Simulation summary

| Compound | System | Functional | Remark | Free energy difference at 25 °C between the two points that fix the ωB97M-V barrier (upper minus lower) [kJ/mol] |
|---|---|---|---|---|
| aqueous Zr-O scission with H2O2 as the etching species (no O-O cleavage, ZrF3-OZr(OH)3 cluster for ZrO2) | 3 further explicit waters, etchant at 1 mol/L, a path on which the metal first binds the new group | B3LYP-D4/C-PCM | this method missed its lab check; the metal has fewer neighbors than in many solids, so may react far more easily than its film; the metal may hold too few waters; ωB97M-V's barriers on metals are below measured ones; forms with a further bridge, which can be much lower, were left out | 47.3 |